DFT results

r²SCAN predicts that Ta$_{2}$W$_{3}$Sb$_{2}$ (tantalum tungsten antimonide) [I4/mmm, no. 139] has a magnetic moment of 0.00 μB/atom.
Boltzmann equation in PET-MAD, on a structure that the potential relaxed and DFT didn't gives NaCuO$_{2}$ (sodium copper oxide) [Pnnm, no. 58] (temperature: 300) a share of the lattice thermal conductivity that is tunnelling between modes at 300 K by the Boltzmann equation in a learned potential of 2.25 %, a share of the heat-carrying phonons' scattering that is by four-phonon collisions at 300 K by the Boltzmann equation in a learned potential of 9.8 %, a free path beyond which half of the heat is carried at 300 K by the Boltzmann equation in a learned potential of 15.0 nm, a lattice thermal conductivity along a at 300 K by the Boltzmann equation in a learned potential of 4.23 W/(m K), a lattice thermal conductivity along b at 300 K by the Boltzmann equation in a learned potential of 5.31 W/(m K) and a lattice thermal conductivity along c at 300 K by the Boltzmann equation in a learned potential of 28.61 W/(m K).
r²SCAN predicts that TlBaLaSc$_{2}$Se$_{2}$S$_{4}$ [P$\bar{1}$, no. 2] has a volume of 25.4 Å³/atom.
r²SCAN+rVV10 gives Bi$_{2}$PTe$_{3}$IBr$_{2}$ (10$\bar{1}$3) [P31m, no. 157] (remark: may be polar) a surface energy of 0.43 J/m2.
r²SCAN+rVV10 gives Rb$_{2}$CdGeTe$_{4}$ (100) [I$\bar{4}$2m, no. 121] a surface energy of 0.31 J/m2.
r²SCAN gives RhAsSe [P2$_{1}$3, no. 198] a computed band gap of 1.08 eV.
r²SCAN+rVV10 predicts that SnSiAs2 [R3m] has a bulk modulus of 35 GPa.
r²SCAN gives the (21-1) surface of Th3SnO8 [P2/c] a surface energy of 0.97 J/m2.
HSE06 gives Cd$_{3}$BeS$_{4}$ (cadmium beryllium sulfide) [I$\bar{4}$2m, no. 121] a computed band gap of 2.70 eV.
Boltzmann equation in r²SCAN predicts that Ba2Sr4Ge3N4 [Ccce] (temperature: 300) (remark: without scattering by electrons; metallic, and in good metals electrons carry most of the heat; the lattice part leaves out scattering by electrons, so may be too high) has a mean lattice thermal conductivity at 300 K by the Boltzmann equation in r2SCAN of 1.56 W/(m K), a lattice thermal conductivity in its worst direction at 300 K by the Boltzmann equation in r2SCAN of 1.03 W/(m K) and a ratio of the best direction's lattice thermal conductivity to the worst's at 300 K by the Boltzmann equation in r2SCAN of 1.79.
r²SCAN+D4 predicts that ZrSiTe [P4/nmm, no. 129] has a magnetic moment of 0.00 μB/atom.
Experimentally, ZnSiAs2 (I-42d) has a density of 4.72 g/cm³ (X-ray). r²SCAN+rVV10 gives ZnSiAs$_{2}$ [P$\bar{4}$2c, no. 112] a density of 4.76 g/cm³, an energy above competing phases of 24 meV/atom and a cohesive energy of 3.40 eV/atom.
HSE06 predicts that Tl2PdAs4Se6S2 [P-1] has a computed least direct gap of 1.61 eV and a computed band gap with spin-orbit coupling of 1.49 eV.
the Boltzmann equation for a metal (on r²SCAN's electron-phonon coupling, with PBEsol's spin-orbit correction) predicts that HfTe$_{4}$ (hafnium telluride) [P4/mcc, no. 124] has a mean free path of electrons at 300 K in r2SCAN, with any correction for spin-orbit coupling of 11.3 nm, a phonon-limited resistivity at 300 K in r2SCAN, with any correction for spin-orbit coupling of 86.46 μΩ cm, a Drude lifetime of the electrons at 300 K in r2SCAN, with any correction for spin-orbit coupling of 21.9 fs, a ratio of the highest to the lowest resistivity by direction in r2SCAN, with any correction for spin-orbit coupling of 2.23 and a phonon-limited resistivity at 300 K along the best direction in r2SCAN, with any correction for spin-orbit coupling of 70.58 μΩ cm.
HSE06 predicts that InGaTeO$_{6}$ [P321, no. 150] has a computed least direct gap of 3.64 eV and a density of 6.66 g/cm³.
Boltzmann equation in r²SCAN predicts that Nd$_{4}$NiSi$_{3}$O$_{13}$ [P6$_{3}$, no. 173] (temperature: 300) has a mean width of the phonons, as a share of their frequency, in r2SCAN at 300 K of 5.9 % and a share of the lattice thermal conductivity that is tunnelling between modes in r2SCAN at 300 K of 50 %.